Simulation summary

Sr2AlO4 (space group I4/mmm); HSEsol+SOC; calculated E_gap: 0.00 eV
Zr2Sn (space group I4/mcm), (101) surface, 8.7 Å film; optB88-vdW; calculated E_gap: 0.00 eV
Ti6AlSn (space group P-3m1); vdW-DF3-opt1; calculated E_gap: 0.00 eV
Mo3W3Al8 (space group Amm2); DFT (PBEsol); calculated E_gap: 0.00 eV
RuRh8, (100) slab, parent-cubic {110} orientation, with a thickness of about 8 Å; HSEsol; calculated E_gap: 0.00 eV
Al3BNAs2P (space group Cm); r2SCAN meta-GGA (remark: doubtful: the gap is so narrow that the bands may be crossed or inverted); calculated E_gap: 0.06 eV
Sr4Pd6Zn2Al7Ga (space group I-42m); HSE06 hybrid DFT; calculated E_gap: 0.00 eV
ZnCu4NiSe8 (space group R3m); PBEsol+DMFT; calculated E_gap: 0.00 eV
In2Te5 (space group C2/m), nanosheet, layer count 4; HSE06+D3; calculated E_gap: 1.38 eV
(010)-oriented Mg5Rh6Sn surface (space group Cmmm), 19.7 Å thick; rMS-RPBEl; calculated E_gap: 0.00 eV
CsSrCl3 (space group P4/mbm); HSE06 hybrid DFT; calculated E_gap: 6.49 eV
CdZn3S3Se (space group Cm), (010) surface, 9.8 Å film; r2SCAN meta-GGA; calculated E_gap: 2.66 eV